Computed values

| Crystal | Symmetry | Theory | Result |
|---|---|---|---|
| Li3Ti3Cl14 | P1 | r2SCAN+rVV10 | density 2.31 g/cm³; energy above competing phases 29 meV/atom; cohesive energy 3.85 eV/atom |
| NaMnF4 | C2/c | r2SCAN+U+rVV10 | density 3.57 g/cm³; energy above competing phases 20 meV/atom |
| Na3LiPd2Hg2 | I-42d | r2SCAN meta-GGA | density 7.50 g/cm³; energy above competing phases 36 meV/atom; cohesive energy 1.98 eV/atom; states at Fermi level 0.28 per eV per atom |
| Pt2SnTe2 | P6_3/mmc | r2SCAN+rVV10 | density 11.07 g/cm³; energy above competing phases 31 meV/atom; cohesive energy 4.62 eV/atom; states at Fermi level 0.56 per eV per atom |